Calculated properties

- YThB4 (space group Immm): r²SCAN formation energy -0.51 eV per atom
- double perovskite La2CoRuO6: r²SCAN formation energy -2.51 eV per atom
- ZnAlHfN3 (space group R3m, No. 160): r²SCAN formation energy -1.31 eV per atom
- KRh2ZnP (space group P4/nmm, No. 129): r²SCAN formation energy -0.63 eV per atom
- La4N2Se3 (space group C2/m, No. 12): GGA-PBE formation energy -1.84 eV per atom
- Hf5Sn2Te4S8 (space group C2/m, No. 12): r2SCAN+rVV10 formation energy -1.31 eV per atom
- KAgFeTe2 (space group I-4m2): r²SCAN formation energy -0.45 eV per atom
- MoSb2O6 (space group Pc, No. 7), spin-unpolarized: r2SCANh formation energy -1.70 eV per atom